DFT results

optB86b-vdW predicts that trigonal bismuth(III) telluride (space group P3̄1c) has a ρ_calc of 7.29 g/cm³ and a formation energy ΔE_cp relative to the most competing phases of 18 meV per atom. When Bi2Te3 (R-3m) is measured, the density is 7.7 g/cm³ (300 K).
r2SCAN predicts that the orthorhombic Pt₄Cu₂ZnAl(011) surface (space group Cmmm) has a r2SCAN molecular adsorption energy of H₂O of -0.68 eV.
r²SCAN+rVV10 gives tetragonal LiPd₂ScTe₂ (space group P4̄m2) (remark: without spin-orbit coupling) a calculated E_gap of 0.13 eV.
r²SCAN+rVV10 gives TaMoTe2S2 (space group P-3m1) (remark: the magnetic order is undecided) a net magnetic moment μ of 0.11 μB/atom.
r2SCAN predicts that trigonal LiB₃N (space group P3̄m1) has a ρ_calc of 2.25 g/cm³, a formation energy ΔE_cp relative to the most competing phases of 270 meV per atom and an E_coh of 5.41 eV/atom.
r2SCAN predicts that cubic Co₃CdN (space group Pm3̄m) has a B_0 of 199 GPa.
a search for hops corrected in HSE06 (with a learned potential, which alone relaxed some or all structures) predicts that cubic Ba₂InVO₆ (space group Fm3̄m) (ion: H, by: interstitial, directions: 3) has a 3D migration barrier of interstitial H (HSE06) of 0.61 eV.
r²SCAN+rVV10 predicts that orthorhombic CsLa₂Ti₆Bi₁₀ (space group Fmmm) (remark: the magnetic order is undecided) has a net magnetic moment μ of 0.03 μB/atom.
RPA on RPBE's orbitals, for r²SCAN's lowest face predicts that La2ON (space group P4/mmm) has a surface formation energy calculated within the random-phase approximation (RPA) of 1.02 J/m².
r²SCAN+rVV10 predicts that rhombohedral Zr₂Te₃ (space group R3̄) has an E_form of -1.08 eV/atom.
r2SCAN gives a neutral vacancy on the O sublattice (V_O) in rhombohedral yttrium oxyfluoride a net magnetic moment of the vacancy supercell relative to the pristine supercell of 0.00 μ_B.
r2SCAN predicts that monoclinic RbSc₄Zr₃N₈ (space group P2/m) has a shear modulus of elasticity of 116 GPa and an E-modulus of 287 GPa.